{"compound": "otherwise H-terminated Si(001)-(2×1)", "system": "reaction Si3H8(g) → SiH(SiH3)2* + H* (dissociative adsorption) at the two atoms of one dimer (bare Si and bare Si), surface cell area 2.36 nm²", "method": "RPBE//r2SCAN+rVV10", "remark": "not checked against measurements", "E_ads before reaction (negative = bound) [eV]": 0.19, "reaction energy relative to the separated reactants [eV]": -1.70}
{"compound": "clean α-quartz SiO₂(0001) with its dangling bonds closed by Si-O-Si linkages", "system": "reaction BCl3 → BCl2* + Cl* (dissociative adsorption), 1.44 nm² surface cell", "method": "rev-vdW-DF2//r2SCAN+rVV10", "remark": "not checked against measurements", "adsorption energy E_ads of the reactant (negative = exothermic) [eV]": -0.32}